Calculated properties

[optB88-vdW//rev-vdW-DF2] surface reaction CHOH_ads → HCO_ads + H_ads on single-crystal Pt(111) (remark: not checked against measurements): reaction energy for separately adsorbed reactants and products = -0.08 eV
[r2SCAN+rVV10] P21/c monoclinic phase of Hf0.5Zr0.5O2 with Ce dopants occupying 6.25% of cation sites, ε_xx = ε_yy = 0% referred to the polar phase's (111) plane, this phase's own lowest-energy orientation, one SQS realization, Hf15Zr15Ce2O64 (remark: the monoclinic phase is strongly distorted): effective coordination number of Ce = 6.4, average bond length l_av of Ce = 2.264 Å, effective coordination number of Hf = 6.2, average bond length l_av of Hf = 2.114 Å, effective coordination number of Zr = 6.3, average bond length l_av of Zr = 2.133 Å